Simulation summary

W (110), bare, reaction [C7H7N]H* + Hf(NMe2)4 → [C7H7N]Hf(NMe2)3* + HNMe2 (Hf(NMe2)4 = tetrakis(dimethylamido)hafnium) at a full inhibitor layer of p-toluidine (bound by toluidine → C7H8N* + ½ H2; 2.0 per nm²), A = 1.48 nm², P = 10 Pa by transition-state theory on rev-vdW-DF2//r2SCAN+rVV10 (remark: not checked against measurements; with estimated vibrations) -> activation energy for reaction out of the adsorbed state from the Arrhenius equation at 250 °C 0.48 eV, base-10 logarithm of the unimolecular rate constant from the adsorbed state in s⁻¹ at 250 °C 3.8, decadic logarithm of the reverse reaction rate constant, k in s⁻¹, at 250 °C 8.7, log10 of the reaction probability per surface collision at 250 °C -8.4
non-crystalline HfO2 with 6.7 surface OH groups per square nanometer, reaction O-H* + Ru(EtCp)2 → O-Ru(EtCp)* + EtCpH (Ru(EtCp)2 = bis(ethylcyclopentadienyl)ruthenium) at a full inhibitor layer of 3-hexyne (bound by hexyne + H* → C6H11*; 2.5 per nm²), less one molecule per cell,, A = 1.19 nm², P = 10 Pa by transition-state theory on r2SCAN+rVV10 (remark: not checked against measurements; crowded by its periodic images; from a constrained structure, not a true saddle; one patch of a glass that a learned potential made; with estimated vibrations) -> activation energy for reaction out of the adsorbed state from the Arrhenius equation at 250 °C 2.30 eV, log10 of the attempt frequency for reaction from the adsorbed state in s⁻¹ at 250 °C 12.5, base-10 logarithm of the unimolecular rate constant from the adsorbed state in s⁻¹ at 250 °C -9.7
non-crystalline Al2O3 with 7.2 surface OH groups per square nanometer, reaction O-H* + MoO2Cl2 → O-MoO2Cl* + HCl at a full inhibitor layer of CF3COOH (bound by CF3COOH + OH* → C2O2F3* + H2O; 3.6 per nm²), less one molecule per cell,, A = 1.11 nm², P = 10 Pa by transition-state theory on r2SCAN+rVV10 (remark: not checked against measurements; one patch of a glass that a learned potential made; the slab has a lower form; with estimated vibrations) -> activation energy for reaction out of the adsorbed state from the Arrhenius equation at 400 °C 0.89 eV, log10 of the attempt frequency for reaction from the adsorbed state in s⁻¹ at 400 °C 13.2, base-10 logarithm of the unimolecular rate constant from the adsorbed state in s⁻¹ at 400 °C 6.5, decadic logarithm of the reverse reaction rate constant, k in s⁻¹, at 400 °C 10.3, log10 of the reaction probability per surface collision at 400 °C -3.1
Cu (111), bare, reaction [C4H9O3P]H* + HfCp(NMe2)3 → [C4H9O3P]Hf(C5H5)(NMe2)2* + HNMe2 (HfCp(NMe2)3 = (cyclopentadienyl)tris(dimethylamido)hafnium) at a full inhibitor layer of butylphosphonic acid (bound by BuPO3H2 → PC4H10O3* + ½ H2; 5.4 per nm²), less one molecule per cell,, A = 1.48 nm², P = 10 Pa by transition-state theory on r2SCAN+rVV10 (remark: not checked against measurements; from a constrained structure, not a true saddle; the reference layer relaxed to a lower form; with estimated vibrations) -> activation energy for reaction out of the adsorbed state from the Arrhenius equation at 250 °C 1.59 eV, log10 of the attempt frequency for reaction from the adsorbed state in s⁻¹ at 250 °C 12.7, base-10 logarithm of the unimolecular rate constant from the adsorbed state in s⁻¹ at 250 °C -2.6, decadic logarithm of the reverse reaction rate constant, k in s⁻¹, at 250 °C 9.6, log10 of the reaction probability per surface collision at 250 °C -17.1
non-crystalline Ta2O5 with 4.7 surface OH groups per square nanometer, reaction O-H* + SiMe2(NMe2)2 → O-SiMe2(NMe2)* + HNMe2 (SiMe2(NMe2)2 = bis(dimethylamino)dimethylsilane), A = 1.27 nm², P = 10 Pa by transition-state theory on HSE06-D3(BJ)//r2SCAN+rVV10 (remark: r2SCAN+rVV10 missed its lab check on sticking probabilities; a lower path may exist; one patch of a glass that a learned potential made; the saddle may be that of another motion; the slab has a lower form; with estimated vibrations) -> activation energy for reaction out of the adsorbed state from the Arrhenius equation at 250 °C 0.61 eV, base-10 logarithm of the unimolecular rate constant from the adsorbed state in s⁻¹ at 250 °C 8.6, decadic logarithm of the reverse reaction rate constant, k in s⁻¹, at 250 °C 2.1, log10 of the reaction probability per surface collision at 250 °C 0.0
Cu2O(100) slab with 5.6 bridge-bonded OH per nm² (native Cu oxide model), reaction O-H* + Mo(cht)(CO)3 → O-Mo(CO)3(cht·H)* (Mo(cht)(CO)3 = tricarbonyl(cycloheptatriene)molybdenum), A = 1.43 nm², P = 10 Pa by transition-state theory on r2SCAN+rVV10 (remark: this method missed its lab check on sticking probabilities; a higher saddle may lie on the way; with estimated vibrations) -> activation energy for reaction out of the adsorbed state from the Arrhenius equation at 250 °C 0.52 eV, log10 of the attempt frequency for reaction from the adsorbed state in s⁻¹ at 250 °C 11.8, base-10 logarithm of the unimolecular rate constant from the adsorbed state in s⁻¹ at 250 °C 6.8, decadic logarithm of the reverse reaction rate constant, k in s⁻¹, at 250 °C 9.2, log10 of the forward rate per site in s⁻¹ at 250 °C, ignoring the reverse reaction 1.3
non-crystalline SiO2 with 4.1 surface OH groups per square nanometer, reaction O-H* + MoO2Br2 → O-MoO2Br* + HBr at a full inhibitor layer of acetic acid (bound by AcOH + OH* → C2H3O2* + H2O; 3.4 per nm²), less one molecule per cell,, A = 1.45 nm², P = 10 Pa by transition-state theory on optB88-vdW//r2SCAN+rVV10 (remark: not checked against measurements; one patch of a glass that a learned potential made; the slab has a lower form; with estimated vibrations) -> activation energy for reaction out of the adsorbed state from the Arrhenius equation at 400 °C 0.83 eV, base-10 logarithm of the unimolecular rate constant from the adsorbed state in s⁻¹ at 400 °C 7.0, decadic logarithm of the reverse reaction rate constant, k in s⁻¹, at 400 °C 9.5, activation energy from the local Arrhenius slope for gaseous product desorption at 400 °C 0.30 eV, log10 of the first-order rate constant for desorption of the gaseous product in s⁻¹ at 400 °C 12.5, log10 of the reaction probability per surface collision at 400 °C -4.3
AlN(0001) with 75% of the surface Al atoms bearing NH2 and 25% bearing NH3, reaction N-H* + Hf(NEtMe)4 → N-Hf(NEtMe)3* + HNEtMe (Hf(NEtMe)4 = tetrakis(ethylmethylamido)hafnium), A = 1.00 nm², P = 10 Pa by transition-state theory on r2SCAN+rVV10 (remark: this method missed its lab check on sticking probabilities; crowded by its periodic images; the polar slab has an unscreened field) -> activation energy for reaction out of the adsorbed state from the Arrhenius equation at 250 °C 0.91 eV, log10 of the attempt frequency for reaction from the adsorbed state in s⁻¹ at 250 °C 11.2, base-10 logarithm of the unimolecular rate constant from the adsorbed state in s⁻¹ at 250 °C 2.4, decadic logarithm of the reverse reaction rate constant, k in s⁻¹, at 250 °C 13.0, log10 of the reaction probability per surface collision at 250 °C -8.9
bare TiN(100), reaction Ru(EtCp)(dmpd) → Ru(dmpd)* + EtCp* (Ru(EtCp)(dmpd) = (2,4-dimethylpentadienyl)(ethylcyclopentadienyl)ruthenium) at a full inhibitor layer of ethanol (bound by EtOH → C2H5O* + ½ H2; 6.7 per nm²), 1.78 nm² cell, gas at 10 Pa by transition-state theory on optB88-vdW//r2SCAN+rVV10 (remark: not checked against measurements; a surface atom is drawn up, over an unknown barrier; from a constrained structure, not a true saddle; with estimated vibrations) -> activation energy for reaction out of the adsorbed state from the Arrhenius equation at 250 °C 6.39 eV, base-10 logarithm of the unimolecular rate constant from the adsorbed state in s⁻¹ at 250 °C -47.7, log10 of the reaction probability per surface collision at 250 °C -60.6
Ru (0001), bare, reaction Hf(OtBu)4 → C16H35HfO4* + H* (by C-H scission; Hf(OtBu)4 = tetrakis(tert-butoxo)hafnium) at a full inhibitor layer of butylphosphonic acid (bound by BuPO3H2 → PC4H10O3* + ½ H2; 5.7 per nm²), less one molecule per cell,, A = 1.57 nm², P = 10 Pa by transition-state theory on rev-vdW-DF2//r2SCAN+rVV10 (remark: not checked against measurements; from a constrained structure, not a true saddle; the reference layer relaxed to a lower form; with estimated vibrations) -> activation energy for reaction out of the adsorbed state from the Arrhenius equation at 250 °C 4.19 eV, base-10 logarithm of the unimolecular rate constant from the adsorbed state in s⁻¹ at 250 °C -29.0, log10 of the reaction probability per surface collision at 250 °C -43.6
amorphous Si3N4 with 4.3 NH2 and 4.3 NH per nm², reaction N-H* + Ru(EtCp)2 → N-Ru(EtCp)* + EtCpH (Ru(EtCp)2 = bis(ethylcyclopentadienyl)ruthenium) at a full inhibitor layer of 2,2,6,6-tetramethyl-3,5-heptanedione (enol) (bound by Hthd + NH2* → C11H19O2* + NH3; 1.7 per nm²), 1.16 nm² cell, gas at 10 Pa by transition-state theory on optB88-vdW//r2SCAN+rVV10 (remark: not checked against measurements; from a constrained structure, not a true saddle; its edge-sharing tetrahedra may be unusually reactive; one patch of a glass that a learned potential made; the slab has a lower form; with estimated vibrations) -> activation energy for reaction out of the adsorbed state from the Arrhenius equation at 250 °C 8.23 eV, base-10 logarithm of the unimolecular rate constant from the adsorbed state in s⁻¹ at 250 °C -66.3, log10 of the reaction probability per surface collision at 250 °C -75.3
hydroxylated monoclinic ZrO2(-111), with 4.5 bridging OH per nm², reaction O-H* + Ru(dmpd)2 → O-Ru(dmpd)* + Hdmpd (Ru(dmpd)2 = bis(2,4-dimethylpentadienyl)ruthenium), 1.33 nm² cell, gas at 10 Pa by transition-state theory on rev-vdW-DF2//r2SCAN+rVV10 (remark: this method missed its lab check on sticking probabilities) -> activation energy for reaction out of the adsorbed state from the Arrhenius equation at 250 °C 1.28 eV, base-10 logarithm of the unimolecular rate constant from the adsorbed state in s⁻¹ at 250 °C -0.1, decadic logarithm of the reverse reaction rate constant, k in s⁻¹, at 250 °C 6.5, log10 of the reaction probability per surface collision at 250 °C -10.4
amorphous TiO2 with 4.1 OH per nm², reaction O-H* + HfCp2Cl2 → O-Hf(C5H5)2Cl* + HCl (HfCp2Cl2 = dichlorobis(cyclopentadienyl)hafnium), 1.46 nm² cell, gas at 10 Pa by transition-state theory on rev-vdW-DF2//r2SCAN+rVV10 (remark: this method missed its lab check on sticking probabilities; a lower path may exist; one patch of a glass that a learned potential made; the saddle covers only part of the step) -> activation energy for reaction out of the adsorbed state from the Arrhenius equation at 250 °C 0.61 eV, base-10 logarithm of the unimolecular rate constant from the adsorbed state in s⁻¹ at 250 °C 6.7, decadic logarithm of the reverse reaction rate constant, k in s⁻¹, at 250 °C 7.7, log10 of the reaction probability per surface collision at 250 °C -2.1
H/4H-SiC(0001) (one H on every first-layer Si), reaction Si-H* + aniline → Si-NHPh* + H2, A = 0.98 nm², P = 10 Pa by transition-state theory on HSE06-D3(BJ)//r2SCAN+rVV10 (remark: r2SCAN+rVV10 missed its lab check on sticking probabilities; on the hexagonally stacked one of this polytype's two terraces) -> activation energy for reaction out of the adsorbed state from the Arrhenius equation at 250 °C 1.85 eV, base-10 logarithm of the unimolecular rate constant from the adsorbed state in s⁻¹ at 250 °C -6.6, decadic logarithm of the reverse reaction rate constant, k in s⁻¹, at 250 °C -8.6, log10 of the reaction probability per surface collision at 250 °C -18.4
Mo (110), bare, reaction Si(OH)(OtBu)3 → Si(OH)(OtBu)2* + OtBu* (Si(OH)(OtBu)3 = tris(tert-butoxy)(hydroxy)silane), A = 1.12 nm², P = 10 Pa by transition-state theory on r2SCAN+rVV10 (remark: this method missed its lab check on sticking probabilities; crowded by its periodic images; the adsorbed molecule has a nearly broken bond; with estimated vibrations) -> activation energy for reaction out of the adsorbed state from the Arrhenius equation at 250 °C 0.24 eV, log10 of the attempt frequency for reaction from the adsorbed state in s⁻¹ at 250 °C 12.6, base-10 logarithm of the unimolecular rate constant from the adsorbed state in s⁻¹ at 250 °C 10.3
Pt (111), bare, reaction HfCl4 → HfCl3* + Cl* at a full inhibitor layer of acetic acid (bound by AcOH → C2H3O2* + ½ H2; 7.2 per nm²), less one molecule per cell,, A = 1.67 nm², P = 10 Pa by transition-state theory on r2SCAN+rVV10 (remark: not checked against measurements; an inhibitor lifts off the surface, over an unknown barrier; includes a rearrangement of the surface; the inhibitors move aside, over an unknown barrier; with estimated vibrations) -> activation energy for reaction out of the adsorbed state from the Arrhenius equation at 250 °C 0.16 eV, log10 of the attempt frequency for reaction from the adsorbed state in s⁻¹ at 250 °C 13.1, base-10 logarithm of the unimolecular rate constant from the adsorbed state in s⁻¹ at 250 °C 11.6, decadic logarithm of the reverse reaction rate constant, k in s⁻¹, at 250 °C 7.7, log10 of the forward rate per site in s⁻¹ at 250 °C, ignoring the reverse reaction 4.1
wurtzite-structure (B4) CoO(0001) with 5.7 bridging OH per nm², standing in for the native oxide of cobalt, reaction OH* + BuSH → SBu* + H2O (BuSH = butanethiol), A = 1.40 nm², P = 10 Pa by transition-state theory on HSE06-D3(BJ)//r2SCAN+rVV10 (remark: r2SCAN+rVV10 missed its lab check on sticking probabilities; includes a rearrangement of the surface) -> activation energy for reaction out of the adsorbed state from the Arrhenius equation at 250 °C 0.09 eV, base-10 logarithm of the unimolecular rate constant from the adsorbed state in s⁻¹ at 250 °C 11.6
Ir (111), bare, reaction aniline → NHPh* + H* (by N-H scission), A = 1.02 nm², P = 10 Pa by transition-state theory on r2SCAN+rVV10 (remark: this method missed its lab check on sticking probabilities) -> activation energy for reaction out of the adsorbed state from the Arrhenius equation at 250 °C 0.87 eV, log10 of the attempt frequency for reaction from the adsorbed state in s⁻¹ at 250 °C 13.2, base-10 logarithm of the unimolecular rate constant from the adsorbed state in s⁻¹ at 250 °C 4.9, decadic logarithm of the reverse reaction rate constant, k in s⁻¹, at 250 °C 8.9, log10 of the reaction probability per surface collision at 250 °C 0.0